Relaxed structures from a DFT study of interstitial H in amorphous In-Nb oxide (In:Nb = 5:1)

They can include metastable forms and reference structures, such as a clean host or a free molecule. Learned potentials proposed many of the starting structures, and made any amorphous part.

A periodic cell (HIn50Nb10O100, charge +1), relaxed in r2SCAN:
161
Lattice="12.8532 0 0 0 12.8532 0 0 0 12.8532" pbc="T T T"
O 1.985 8.324 0.031
O 7.492 0.439 0.095
O 9.396 5.75 0.091
O 10.866 11.434 0.089
In 8.826 11.756 0.097
O 4.048 0.761 0.283
In 4.064 5.663 0.404
O 7.813 3.37 0.715
O 1.914 5.196 0.747
O 10.473 8.44 0.709
O 12.101 6.433 1.099
O 6.277 5.689 1.153
O 4.188 3.55 1.354
O 10.674 1.682 1.506
Nb 10.163 6.552 1.506
O 3.002 10.27 1.534
O 1.439 0.701 1.627
O 6.129 8.741 1.647
O 0.308 3.11 1.761
O 0.112 9.437 1.818
In 10.959 10.364 1.834
In 2.624 8.098 2.016
In 1.229 11.378 1.967
In 6.17 3.77 2.094
O 9.042 11.22 2.122
In 2.338 2.662 2.248
In 4.963 10.355 2.205
H 3.818 0.736 2.301
In 9.173 2.841 2.26
In 0.536 5.222 2.338
O 10.262 4.769 2.446
O 4.067 6.571 2.394
O 8.682 7.206 2.606
In 12.338 1.256 2.793
In 6.42 7.032 2.805
O 6.062 11.948 2.799
O 12.223 11.938 2.852
O 3.788 1.264 3.127
O 7.226 2.281 3.203
O 1.259 7.064 3.183
O 11.251 6.825 3.633
O 3.679 9.054 3.636
In 12.691 8.431 3.729
O 6.092 4.962 3.832
O 10.88 9.621 3.796
In 7.94 11.315 3.795
O 2.23 11.812 3.8
O 2.336 4.166 3.854
In 5.694 0.846 4.027
O 1.154 1.726 4.168
In 3.971 5.469 4.205
O 9.544 3.365 4.3
O 12.533 4.371 4.255
Nb 10.697 5.024 4.408
In 9.561 8.132 4.408
O 7.807 9.309 4.517
O 11.255 0.858 4.633
In 11.49 11.56 4.845
O 5.749 7.468 4.888
Nb 2.34 0.308 4.955
In 7.479 3.364 5.142
O 9.357 6.182 5.215
O 0.298 9.86 5.185
O 7.005 12.528 5.203
O 5.292 10.113 5.32
O 5.661 2.401 5.432
Nb 3.83 8.674 5.434
Nb 1.188 3.381 5.463
O 2.985 6.988 5.52
O 9.476 11.459 5.544
O 4.104 0.095 5.605
In 10.645 2.258 6.049
O 2.663 2.427 6.122
Nb 6.787 8.983 6.098
O 1.165 12.479 6.234
O 10.848 4.416 6.291
O 4.43 4.96 6.264
O 10.179 8.494 6.455
O 2.639 9.643 6.537
O 8.605 2.162 6.563
In 5.444 11.744 6.62
In 8.457 0.119 6.686
O 12.751 2.514 6.664
O 7.621 4.665 6.724
O 1.203 4.846 6.66
In 6.144 6.075 6.733
Nb 0.807 10.176 7.015
O 11.861 11.215 7.04
In 4.556 2.904 7.061
O 7.635 7.604 7.09
O 5.04 8.294 7.084
In 9.815 6.548 7.248
O 7.112 10.342 7.31
In 2.818 5.867 7.389
In 9.929 10.236 7.466
O 6.542 0.268 7.695
O 10.694 1.01 7.843
In 12.668 0.28 7.86
In 12.155 4.343 8.045
O 0.258 8.83 8.058
O 11.699 6.375 8.17
O 4.216 11.174 8.254
O 9.023 11.886 8.393
In 8.289 3.739 8.537
O 1.446 11.31 8.537
O 6.143 3.014 8.592
O 3.498 4.042 8.572
O 1.563 0.962 8.809
O 4.18 1.121 8.77
O 6.032 6.132 8.845
In 4.376 9.045 8.92
O 10.409 3.65 9.028
O 8.876 5.889 8.965
O 3.329 7.052 8.967
Nb 2.961 12.371 9.065
Nb 6.17 1.192 9.268
In 7.554 7.481 9.403
O 9.103 9.155 9.367
O 8.158 1.54 9.473
In 2.122 2.797 9.494
O 0.655 4.186 9.607
In 12.166 7.771 9.637
Nb 9.959 0.49 9.719
O 11.667 12.435 9.707
In 7.675 10.745 9.801
O 6.206 9.124 9.94
In 4.62 5.245 9.953
O 6.273 12.263 10.232
O 2.965 9.412 10.373
In 10.235 4.999 10.67
O 9.149 12.065 10.808
O 8.285 4.036 10.853
O 10.681 7.013 10.897
O 3.13 12.246 10.871
In 2.641 7.435 11.015
O 0.584 6.923 11.08
O 5.921 1.771 11.198
O 2.958 5.334 11.227
O 11.929 9.403 11.16
O 10.091 1.628 11.303
O 2.447 2.534 11.534
O 7.653 7.298 11.538
In 12.296 11.546 11.488
In 9.622 8.662 11.552
In 0.908 4.867 11.712
O 0.018 0.806 11.819
In 8.043 2.141 11.803
O 5.413 4.495 11.754
O 11.795 4.176 11.921
O 8.019 9.999 12.013
O 4.564 7.407 12.082
In 3.004 10.259 12.245
In 5.638 12.581 12.244
In 4.389 2.694 12.259
In 7.383 5.316 12.286
In 6.218 8.743 12.309
In 1.976 0.602 12.427
In 11.706 2.26 12.618
O 1.24 11.358 12.611
O 5.091 10.611 12.702
In 12.689 8.161 12.813

A periodic cell (HIn50Nb10O100, charge +1), relaxed in HSE06:
161
Lattice="12.8532 0 0 0 12.8532 0 0 0 12.8532" pbc="T T T"
O 1.978 8.332 0.042
O 7.485 0.408 0.057
O 9.369 5.78 0.141
O 10.843 11.437 0.103
In 8.806 11.724 0.089
O 4.054 0.754 0.241
In 4.051 5.649 0.4
O 7.809 3.35 0.718
O 1.896 5.23 0.719
O 10.439 8.438 0.718
O 6.273 5.678 1.147
O 12.075 6.45 1.115
O 4.192 3.544 1.328
O 10.705 1.745 1.514
Nb 10.145 6.575 1.539
O 2.991 10.27 1.544
O 1.443 0.711 1.619
O 6.106 8.73 1.635
O 0.354 3.133 1.808
O 0.083 9.457 1.814
In 10.94 10.374 1.845
In 2.627 8.101 2.02
In 1.222 11.392 1.968
In 6.162 3.775 2.099
O 9.021 11.219 2.119
In 4.956 10.351 2.184
H 3.86 0.754 2.256
In 2.353 2.662 2.28
In 9.187 2.884 2.258
In 0.536 5.237 2.322
O 4.049 6.573 2.373
O 10.252 4.8 2.473
O 8.669 7.211 2.639
In 12.362 1.274 2.792
In 6.404 7.027 2.795
O 6.05 11.925 2.808
O 12.218 11.951 2.848
O 3.831 1.274 3.084
O 7.231 2.304 3.206
O 1.24 7.09 3.158
O 11.229 6.844 3.641
O 3.688 9.052 3.642
In 12.671 8.438 3.716
O 6.051 4.99 3.805
O 10.867 9.628 3.798
In 7.921 11.293 3.788
O 2.198 11.853 3.8
O 2.362 4.177 3.863
In 5.69 0.837 4.024
O 1.187 1.749 4.173
In 3.973 5.484 4.197
O 9.567 3.374 4.298
O 12.543 4.43 4.266
Nb 10.711 5.022 4.429
In 9.56 8.134 4.432
O 11.302 0.862 4.636
O 7.81 9.315 4.553
In 11.492 11.573 4.841
O 5.752 7.485 4.892
Nb 2.318 0.319 4.967
In 7.53 3.286 5.162
O 0.273 9.837 5.201
O 6.987 12.507 5.188
O 9.411 6.192 5.265
O 5.283 10.111 5.329
O 5.692 2.374 5.445
Nb 3.837 8.674 5.427
Nb 1.22 3.417 5.473
O 3.016 6.99 5.51
O 9.483 11.472 5.536
O 4.085 0.094 5.587
In 10.699 2.226 6.072
O 2.678 2.453 6.126
Nb 6.768 8.991 6.11
O 1.152 12.496 6.225
O 10.859 4.386 6.284
O 4.456 4.97 6.263
O 8.669 2.091 6.533
O 10.16 8.515 6.478
O 2.615 9.617 6.508
O 12.784 2.586 6.635
O 1.258 4.875 6.648
In 5.41 11.744 6.614
In 8.419 0.081 6.667
O 7.614 4.607 6.717
In 6.181 6.054 6.708
In 4.576 2.927 7.046
Nb 0.805 10.159 7.006
O 11.864 11.204 7.037
O 7.609 7.606 7.079
O 5.024 8.322 7.085
In 9.84 6.589 7.28
O 7.109 10.343 7.301
In 2.866 5.883 7.381
In 9.933 10.256 7.459
O 6.529 0.244 7.69
In 12.697 0.195 7.94
O 10.79 1.042 7.919
In 12.151 4.355 8.039
O 0.253 8.849 8.07
O 11.713 6.387 8.183
O 4.194 11.166 8.251
O 9.041 11.9 8.377
O 1.446 11.329 8.497
O 6.167 2.975 8.569
In 8.288 3.773 8.559
O 3.521 4.035 8.575
O 1.585 0.968 8.808
O 4.202 1.085 8.786
O 6.024 6.114 8.822
O 8.852 5.912 8.947
In 4.366 9.046 8.926
O 10.394 3.707 9.023
O 3.331 7.053 8.974
Nb 2.973 12.382 9.061
Nb 6.195 1.178 9.256
In 7.524 7.48 9.394
O 9.078 9.153 9.377
O 8.165 1.519 9.466
In 2.124 2.811 9.481
O 0.64 4.167 9.602
Nb 9.957 0.461 9.718
In 12.174 7.777 9.659
In 7.674 10.73 9.807
O 11.645 12.38 9.75
O 6.194 9.117 9.936
In 4.611 5.265 9.957
O 6.282 12.253 10.221
O 2.976 9.393 10.395
In 10.238 4.998 10.681
O 9.144 12.046 10.796
O 3.102 12.229 10.848
O 8.297 4.038 10.87
O 10.663 7.004 10.879
In 2.636 7.431 11.032
O 0.582 6.925 11.089
O 5.931 1.769 11.174
O 2.945 5.334 11.212
O 11.94 9.381 11.193
O 10.071 1.612 11.282
O 2.469 2.513 11.504
O 7.627 7.284 11.526
In 12.285 11.523 11.528
In 9.585 8.615 11.566
O 5.406 4.492 11.739
In 0.898 4.876 11.699
O 0.01 0.793 11.836
In 8.033 2.13 11.801
O 11.796 4.159 11.916
O 8.006 9.975 12.014
O 4.557 7.385 12.079
In 4.396 2.685 12.238
In 5.631 12.568 12.215
In 7.377 5.309 12.292
In 6.195 8.729 12.303
In 2.985 10.255 12.254
In 1.972 0.611 12.424
In 11.675 2.239 12.581
O 1.243 11.37 12.62
O 5.072 10.606 12.691
In 12.685 8.159 12.838

A periodic cell (HIn50Nb10O100, charge -1), relaxed in r2SCAN:
161
Lattice="12.8532 0 0 0 12.8532 0 0 0 12.8532" pbc="T T T"
In 12.694 8.083 0.014
O 7.614 0.417 0.127
O 9.387 5.735 0.067
O 4.073 0.814 0.207
O 10.979 11.403 0.203
In 8.937 11.711 0.184
In 4.062 5.765 0.322
O 1.971 5.289 0.639
O 7.829 3.375 0.658
O 10.499 8.39 0.729
O 6.226 5.711 1.027
O 12.074 6.319 1.097
O 4.159 3.498 1.325
O 10.704 1.674 1.518
Nb 10.164 6.517 1.513
O 6.231 8.679 1.508
O 3.192 10.166 1.644
O 1.566 0.579 1.742
O 0.461 2.968 1.688
O 0.178 9.29 1.856
In 6.132 3.801 2.005
In 2.437 8.101 1.979
In 11.132 10.327 1.958
In 0.592 5.037 2.231
In 5.2 10.317 2.177
O 9.208 11.152 2.177
In 1.455 11.296 2.204
In 9.129 2.772 2.253
O 4.059 6.81 2.337
In 2.527 2.406 2.411
O 10.134 4.718 2.443
O 8.682 7.22 2.564
In 6.475 6.997 2.716
O 6.263 11.962 2.706
In 12.383 1.23 2.805
O 12.398 11.89 2.972
O 7.131 2.342 3.104
O 1.24 6.803 3.108
O 11.149 6.817 3.599
O 5.876 5.007 3.655
O 3.624 1.288 3.817
O 2.31 4.179 3.767
In 12.789 8.23 3.843
O 2.047 9.212 3.831
In 8.118 11.468 3.841
In 5.668 0.788 3.886
O 11.109 9.623 3.971
In 3.877 5.58 4.076
O 2.386 11.798 4.12
O 12.437 4.384 4.193
O 1.043 1.807 4.266
O 9.519 3.273 4.317
O 7.795 9.439 4.327
O 4.877 9.604 4.3
Nb 10.598 5.002 4.38
In 9.527 8.201 4.389
O 11.099 0.916 4.515
O 7.585 0.356 4.792
O 6.197 7.322 4.806
H 4.962 12.05 4.925
In 11.555 11.734 4.967
Nb 2.234 0.406 5.152
In 7.567 2.899 5.187
O 9.241 6.19 5.156
Nb 3.273 9.045 5.2
Nb 1.179 3.527 5.423
O 3.11 7.197 5.432
O 5.661 2.169 5.538
O 9.572 11.437 5.656
Nb 6.502 9.062 5.775
O 0.25 8.673 5.866
O 0.517 12.571 5.948
In 10.697 2.204 6.095
O 4.478 5.103 6.134
O 2.638 2.662 6.182
O 10.759 4.472 6.284
O 10.088 8.417 6.446
O 1.238 5.068 6.53
In 6.387 6.046 6.483
O 6.927 10.784 6.494
O 12.711 2.729 6.632
O 7.519 4.407 6.599
O 2.465 10.046 6.567
In 5.074 11.885 6.658
In 8.271 12.849 6.719
O 3.181 0.083 6.754
O 8.72 2.07 6.783
O 4.799 8.999 6.778
In 4.637 3.123 6.973
O 7.392 7.995 7.03
In 9.931 6.462 7.162
O 11.843 10.824 7.207
In 2.904 5.994 7.276
Nb 0.651 9.786 7.253
In 9.809 10.144 7.464
O 6.362 0.345 7.657
O 10.807 0.925 7.914
In 12.684 0.034 7.974
In 12.211 4.356 8.022
O 11.775 6.39 8.129
O 8.927 11.828 8.427
In 8.338 3.675 8.467
O 3.572 4.171 8.495
O 4.272 11.24 8.465
O 1.337 11.37 8.527
O 6.186 3.03 8.633
O 5.955 6.313 8.583
O 0.71 8.653 8.649
O 8.732 5.873 8.695
O 1.498 1.034 8.786
O 3.364 7.189 8.86
In 4.403 9.112 8.858
O 10.451 3.702 9.007
Nb 2.85 12.408 9.015
O 4.129 1.277 9.127
Nb 6.072 1.222 9.301
In 7.566 7.529 9.254
In 2.264 2.815 9.404
O 9.089 9.16 9.361
O 8.182 1.485 9.519
O 0.74 4.172 9.544
Nb 9.963 0.465 9.734
In 12.12 7.651 9.731
O 11.652 12.314 9.807
In 4.685 5.41 9.872
O 6.248 9.188 9.855
In 7.721 10.779 9.961
O 6.323 12.315 10.282
O 3.045 9.457 10.39
O 8.324 4.034 10.798
In 10.293 4.861 10.754
O 10.527 6.908 10.788
O 2.942 12.259 10.845
In 2.559 7.499 10.9
O 9.227 12.047 10.894
O 2.987 5.426 11.083
O 0.542 6.83 11.163
O 11.862 9.308 11.232
O 10.17 1.657 11.266
O 5.999 1.821 11.267
O 7.642 7.286 11.411
O 2.386 2.623 11.516
In 1.034 4.752 11.641
In 9.621 8.591 11.582
In 12.37 11.464 11.578
O 5.405 4.539 11.652
In 8.094 2.122 11.772
O 0.064 0.723 11.896
O 11.89 4.111 11.932
O 4.584 7.416 11.902
O 8.062 9.977 12.047
In 4.36 2.748 12.183
In 7.395 5.31 12.207
In 6.216 8.726 12.213
In 3.059 10.281 12.276
In 5.721 12.641 12.304
In 2.015 0.581 12.488
In 11.775 2.207 12.649
O 5.152 10.649 12.675
O 1.995 8.375 12.81
O 1.301 11.305 12.784

A periodic cell (HIn50Nb10O100, charge -1), relaxed in HSE06:
161
Lattice="12.8532 0 0 0 12.8532 0 0 0 12.8532" pbc="T T T"
In 12.695 8.097 0.04
O 7.6 0.381 0.076
O 4.082 0.778 0.138
O 9.371 5.754 0.105
O 10.96 11.405 0.201
In 8.921 11.685 0.167
In 4.063 5.748 0.336
O 1.981 5.254 0.627
O 7.83 3.349 0.661
O 10.483 8.387 0.731
O 6.23 5.692 1.035
O 12.066 6.33 1.089
O 4.181 3.444 1.329
O 10.729 1.737 1.522
Nb 10.164 6.537 1.527
O 6.205 8.671 1.519
O 1.588 0.596 1.718
O 3.182 10.181 1.652
O 0.505 2.991 1.757
O 0.16 9.341 1.862
In 6.137 3.787 2.009
In 2.461 8.111 1.994
In 11.119 10.366 1.97
In 0.596 5.057 2.223
In 5.185 10.31 2.186
O 9.19 11.174 2.17
In 1.439 11.33 2.18
In 9.146 2.817 2.255
O 4.044 6.786 2.337
In 2.53 2.413 2.44
O 10.152 4.746 2.454
O 8.684 7.219 2.575
In 6.486 6.988 2.717
O 6.232 11.945 2.735
In 12.395 1.278 2.813
O 12.384 11.937 2.964
O 7.152 2.354 3.118
O 1.209 6.837 3.064
O 5.872 5.006 3.637
O 11.148 6.834 3.588
O 3.626 1.277 3.829
O 2.33 4.197 3.802
In 12.781 8.256 3.827
O 2.082 9.188 3.847
In 8.097 11.449 3.835
In 5.667 0.785 3.907
O 11.095 9.637 3.959
In 3.904 5.575 4.091
O 2.326 11.822 4.108
O 12.445 4.422 4.215
O 1.056 1.824 4.286
O 9.528 3.313 4.311
O 4.877 9.58 4.319
Nb 10.619 5.016 4.384
In 9.534 8.208 4.399
O 7.801 9.435 4.351
O 11.116 0.963 4.52
O 7.565 0.319 4.794
O 6.221 7.306 4.808
H 4.936 12.026 4.931
In 11.554 11.785 4.959
Nb 2.216 0.406 5.148
In 7.584 2.907 5.185
O 9.291 6.205 5.171
Nb 3.284 9.011 5.216
Nb 1.205 3.549 5.437
O 3.117 7.172 5.429
O 5.68 2.179 5.537
O 9.586 11.46 5.652
O 0.22 8.705 5.847
Nb 6.484 9.05 5.774
O 0.502 12.599 5.953
In 10.724 2.229 6.106
O 2.645 2.682 6.187
O 4.507 5.107 6.155
O 10.768 4.48 6.282
O 1.276 5.073 6.538
In 6.406 6.051 6.514
O 10.058 8.43 6.461
O 6.899 10.751 6.491
O 12.727 2.771 6.638
O 7.517 4.403 6.595
O 2.45 9.997 6.559
In 8.287 0.007 6.706
O 3.175 0.079 6.727
In 5.084 11.898 6.661
O 8.747 2.067 6.756
O 4.789 8.96 6.78
In 4.649 3.126 6.965
O 7.35 7.993 7.039
In 9.954 6.477 7.173
Nb 0.632 9.792 7.235
O 11.843 10.839 7.202
In 2.937 5.992 7.283
In 9.819 10.16 7.454
O 6.387 0.329 7.65
O 10.824 0.938 7.94
In 12.686 0.031 7.989
In 12.209 4.365 8.031
O 11.779 6.39 8.151
O 4.249 11.226 8.439
O 8.934 11.829 8.41
In 8.346 3.692 8.457
O 3.587 4.143 8.506
O 1.344 11.375 8.486
O 6.212 2.997 8.61
O 5.948 6.29 8.613
O 0.641 8.682 8.63
O 8.701 5.891 8.652
O 1.514 1.039 8.767
O 3.353 7.192 8.862
In 4.394 9.11 8.859
O 10.439 3.745 9.009
Nb 2.848 12.409 8.983
O 4.165 1.233 9.096
Nb 6.083 1.211 9.282
In 7.551 7.529 9.258
In 2.252 2.816 9.4
O 9.072 9.16 9.359
O 8.197 1.469 9.509
O 0.729 4.158 9.555
Nb 9.948 0.437 9.724
In 12.129 7.641 9.757
O 11.65 12.315 9.821
In 4.676 5.39 9.884
O 6.236 9.179 9.854
In 7.72 10.759 9.951
O 6.335 12.301 10.253
O 3.059 9.433 10.414
O 8.335 4.039 10.819
In 10.296 4.854 10.775
O 10.514 6.896 10.776
O 2.904 12.257 10.792
In 2.574 7.491 10.928
O 9.232 12.02 10.872
O 2.982 5.429 11.076
O 6.006 1.817 11.23
O 0.553 6.838 11.178
O 10.145 1.631 11.253
O 11.861 9.293 11.259
O 7.622 7.276 11.412
O 2.416 2.605 11.492
In 1.031 4.761 11.638
In 9.612 8.567 11.587
In 12.356 11.46 11.588
O 5.395 4.528 11.664
In 8.081 2.113 11.762
O 0.061 0.715 11.915
O 11.894 4.086 11.927
O 4.574 7.406 11.945
O 8.06 9.956 12.041
In 4.374 2.724 12.182
In 7.394 5.306 12.217
In 6.206 8.714 12.223
In 3.049 10.269 12.285
In 5.719 12.609 12.255
In 2.02 0.581 12.467
In 11.732 2.177 12.604
O 5.138 10.632 12.666
O 1.988 8.373 12.837
O 1.305 11.31 12.765

A periodic cell (In50Nb10O100), relaxed in r2SCAN:
160
Lattice="12.8532 0 0 0 12.8532 0 0 0 12.8532" pbc="T T T"
O 9.422 5.729 0.008
In 12.678 8.052 0.037
O 7.661 0.46 0.18
O 10.991 11.372 0.239
In 8.953 11.718 0.22
O 4.053 0.885 0.263
In 4.038 5.838 0.272
O 7.841 3.421 0.606
O 1.969 5.288 0.629
O 10.476 8.347 0.737
O 6.224 5.795 0.96
O 12.062 6.284 1.128
O 4.174 3.549 1.312
Nb 10.156 6.484 1.508
O 6.238 8.716 1.506
O 10.726 1.658 1.556
O 3.153 10.114 1.637
O 0.513 2.924 1.692
O 1.569 0.529 1.805
O 0.15 9.22 1.868
In 6.135 3.928 1.962
In 2.379 8.08 1.983
In 11.115 10.297 1.998
In 9.106 2.749 2.211
In 0.614 4.998 2.235
In 5.156 10.332 2.165
In 1.423 11.233 2.202
O 9.209 11.168 2.21
O 4.047 6.852 2.307
In 2.582 2.386 2.402
O 10.111 4.686 2.417
O 8.674 7.178 2.572
In 6.49 7.05 2.7
O 6.21 11.985 2.747
In 12.42 1.201 2.848
O 7.079 2.453 3.045
O 12.409 11.843 3.02
O 1.255 6.752 3.158
O 5.894 5.181 3.611
O 11.133 6.776 3.611
In 5.741 0.858 3.808
O 3.682 1.226 3.782
O 2.373 4.153 3.778
O 1.947 9.203 3.833
In 12.778 8.173 3.896
In 8.09 11.509 3.857
O 11.111 9.578 4.004
In 3.863 5.649 4.066
O 2.529 11.666 4.099
O 12.44 4.336 4.162
O 4.81 9.556 4.211
O 1.138 1.772 4.286
O 9.543 3.215 4.293
Nb 10.622 4.941 4.348
O 7.866 9.43 4.277
In 9.532 8.13 4.421
O 11.179 0.865 4.58
O 7.802 0.566 4.652
O 6.377 7.397 5.04
In 11.541 11.667 5.008
Nb 2.297 0.297 5.082
In 7.628 2.787 5.15
O 9.221 6.094 5.175
Nb 3.211 9.139 5.172
Nb 1.305 3.481 5.454
O 3.19 7.307 5.459
O 5.715 1.979 5.58
Nb 6.544 9.197 5.692
O 6.608 11.22 5.656
O 9.507 11.41 5.668
O 0.258 8.62 5.929
O 0.62 12.509 5.943
In 10.762 2.19 6.104
O 4.539 5.199 6.094
O 2.762 2.731 6.26
O 10.809 4.414 6.26
O 1.27 5.081 6.486
O 10.136 8.343 6.458
O 3.377 0.034 6.593
O 12.795 2.7 6.645
O 7.095 4.125 6.643
In 6.559 6.058 6.624
O 2.424 10.065 6.615
In 8.235 0.018 6.66
O 8.778 2.081 6.824
O 4.851 9.4 6.776
In 5.03 11.727 6.823
In 4.886 3.254 6.928
O 11.809 10.837 7.15
In 2.942 5.989 7.245
In 10.056 6.374 7.154
O 7.53 8.912 7.203
Nb 0.613 9.786 7.282
In 9.73 10.08 7.447
O 6.405 0.18 7.751
In 12.736 0.061 7.96
O 10.886 1 7.972
In 12.283 4.339 8.002
O 8.278 6.036 8.105
O 11.881 6.38 8.08
O 8.919 11.837 8.396
In 8.306 3.577 8.461
O 3.731 4.255 8.498
O 5.79 6.774 8.527
O 1.31 11.379 8.581
O 1.58 1.044 8.747
O 6.199 2.934 8.731
O 0.618 8.728 8.742
O 4.245 11.252 8.661
O 3.221 7.259 8.812
O 10.371 3.994 8.919
In 4.452 9.048 8.881
O 4.124 1.203 9.204
In 7.615 7.699 9.236
Nb 2.815 12.374 9.164
In 2.399 2.838 9.324
Nb 6.049 1.141 9.356
O 9.159 9.221 9.445
O 8.204 1.465 9.548
O 0.799 4.115 9.513
Nb 9.996 0.458 9.733
In 12.039 7.631 9.727
O 11.68 12.302 9.807
In 4.681 5.647 9.901
O 6.265 9.296 9.921
In 7.771 10.833 10.018
O 3.046 9.471 10.393
O 6.36 12.325 10.411
O 10.299 6.874 10.526
O 8.317 4.08 10.723
In 2.41 7.545 10.829
In 10.328 4.818 10.856
O 9.29 12.063 10.932
O 2.89 12.246 10.98
O 2.951 5.513 11.061
O 10.201 1.725 11.221
O 0.431 6.777 11.169
O 6 1.821 11.314
O 11.811 9.248 11.268
O 7.635 7.314 11.364
O 2.402 2.657 11.473
O 5.396 4.595 11.584
In 1.077 4.695 11.617
In 9.626 8.58 11.595
In 12.357 11.437 11.591
In 8.097 2.141 11.743
O 4.616 7.423 11.769
O 0.069 0.703 11.917
O 11.933 4.074 11.951
O 8.078 9.991 12.088
In 4.363 2.801 12.165
In 7.39 5.343 12.151
In 6.216 8.768 12.197
In 3.041 10.267 12.29
In 5.733 12.695 12.422
In 1.999 0.599 12.557
In 11.78 2.173 12.68
O 5.132 10.694 12.733
O 1.978 8.332 12.793
O 1.261 11.264 12.818

A periodic cell (HIn50Nb10O100, charge +1), relaxed in r2SCAN:
161
Lattice="12.8532 0 0 0 12.8532 0 0 0 12.8532" pbc="T T T"
O 1.984 8.331 0.023
O 7.543 0.429 0.09
O 9.399 5.759 0.091
O 10.915 11.465 0.133
In 8.879 11.746 0.086
O 4.109 0.687 0.375
In 4.058 5.67 0.404
O 7.803 3.361 0.711
O 1.912 5.283 0.73
O 10.485 8.447 0.716
O 12.109 6.421 1.104
O 6.266 5.685 1.15
O 4.195 3.491 1.338
H 4.11 0.652 1.352
O 10.676 1.709 1.51
Nb 10.173 6.549 1.512
O 3.007 10.266 1.517
O 1.454 0.651 1.612
O 6.102 8.732 1.638
O 0.384 3.088 1.765
O 0.121 9.433 1.831
In 10.969 10.367 1.862
In 2.609 8.088 2.012
In 1.234 11.361 1.981
In 6.163 3.773 2.1
O 9.042 11.214 2.12
In 4.945 10.338 2.248
In 2.384 2.561 2.347
In 9.152 2.835 2.272
O 10.236 4.765 2.444
In 0.576 5.193 2.353
O 4.062 6.564 2.393
O 8.676 7.216 2.594
In 12.326 1.274 2.802
In 6.418 7.03 2.804
O 6.034 11.967 2.764
O 12.236 11.954 2.878
O 7.198 2.278 3.208
O 1.261 7.052 3.192
O 3.667 1.274 3.372
O 11.23 6.835 3.616
O 3.668 9.043 3.635
In 12.692 8.413 3.74
O 6.07 4.959 3.837
O 10.902 9.637 3.823
In 7.91 11.345 3.774
O 2.261 11.703 3.82
O 2.306 4.192 3.868
In 5.601 0.864 4.019
O 1.097 1.733 4.204
O 12.503 4.378 4.249
In 3.955 5.476 4.216
O 9.516 3.374 4.309
Nb 10.68 5.029 4.402
In 9.556 8.149 4.395
O 7.801 9.329 4.498
O 11.198 0.892 4.619
Nb 2.394 0.283 4.868
O 5.756 7.469 4.885
In 11.488 11.609 4.858
In 7.466 3.349 5.155
O 9.344 6.199 5.206
O 0.344 9.801 5.2
O 6.961 12.547 5.183
O 5.293 10.116 5.302
Nb 3.821 8.688 5.445
O 5.682 2.362 5.498
Nb 1.191 3.368 5.471
O 2.984 6.998 5.534
O 9.457 11.478 5.524
O 4.035 0.058 5.746
In 10.64 2.283 6.065
Nb 6.792 8.983 6.081
O 2.652 2.488 6.164
O 1.103 12.504 6.157
O 10.829 4.441 6.294
O 4.422 4.96 6.274
O 10.169 8.501 6.445
O 8.605 2.171 6.594
O 2.667 9.662 6.567
In 5.449 11.727 6.637
In 8.44 0.127 6.654
O 12.734 2.522 6.7
O 7.609 4.666 6.724
O 1.159 4.858 6.676
In 6.138 6.081 6.721
Nb 0.812 10.216 6.995
O 11.849 11.225 7.015
In 4.558 2.903 7.091
O 7.635 7.609 7.079
O 5.045 8.308 7.08
In 9.818 6.552 7.236
O 7.118 10.344 7.298
In 2.796 5.856 7.387
In 9.935 10.249 7.443
O 6.546 0.278 7.693
In 12.713 0.329 7.806
O 10.709 1.013 7.847
In 12.168 4.365 8.042
O 0.251 8.901 8.08
O 11.701 6.398 8.169
O 4.25 11.185 8.307
O 9.025 11.902 8.373
In 8.294 3.751 8.533
O 1.492 11.361 8.51
O 6.159 3.017 8.638
O 3.501 4.048 8.59
O 1.588 0.986 8.827
O 4.203 1.131 8.78
O 6.039 6.14 8.834
In 4.377 9.052 8.918
O 10.415 3.663 9.021
O 8.881 5.896 8.959
O 3.329 7.048 8.967
Nb 2.993 12.4 9.089
Nb 6.201 1.186 9.267
In 7.557 7.483 9.392
O 9.117 9.144 9.356
O 8.159 1.527 9.51
In 2.116 2.825 9.524
O 0.636 4.192 9.649
In 12.151 7.806 9.626
Nb 9.995 0.469 9.694
O 11.701 12.427 9.671
In 7.708 10.728 9.784
In 4.614 5.288 9.949
O 6.214 9.121 9.938
O 6.32 12.242 10.211
O 2.964 9.415 10.369
In 10.235 5.008 10.66
O 9.219 12.017 10.794
O 8.289 4.037 10.854
O 10.689 7.014 10.9
O 3.166 12.296 10.921
In 2.636 7.434 11.011
O 0.577 6.953 11.066
O 5.876 1.689 11.25
O 2.945 5.302 11.223
O 11.904 9.406 11.168
O 10.094 1.614 11.286
O 2.511 2.433 11.542
O 7.656 7.3 11.536
In 12.275 11.533 11.466
In 9.612 8.644 11.563
O 5.432 4.513 11.733
In 0.869 4.924 11.733
O 12.825 0.814 11.79
In 8.059 2.14 11.793
O 11.775 4.19 11.941
O 4.569 7.385 12.047
O 8.022 10.002 12.016
In 4.412 2.743 12.228
In 3 10.267 12.235
In 5.742 12.51 12.216
In 7.394 5.318 12.292
In 6.214 8.739 12.302
In 1.899 0.58 12.411
In 11.679 2.267 12.606
O 1.222 11.349 12.593
O 5.092 10.605 12.687
In 12.684 8.166 12.821
